DFT results

gas-phase reaction HfI4 + cyclo[CH2SiH2CH2SiH2] → Hf(CH2SiH2CH2SiH2I)I3, second reactant: a molecular model of a carbosilane ring of two Si; surface modeled: a low-k organosilicate; ωB97X-D3(BJ) (remark: the new group bends back onto the metal, which a surface may not allow; the bond is only partly broken in the product); d(Hf–I) of the broken bond in the product: 3.05 angstrom; product Mayer bond order for the broken hafnium–iodine bond: 0.40; Hf–C internuclear separation for the product's new bond: 2.19 angstrom; Hf–C Mayer bond order in the product (new bond): 1.03; Si–I internuclear separation for the product's new bond: 2.47 angstrom; Si–I Mayer bond order in the product (new bond): 0.99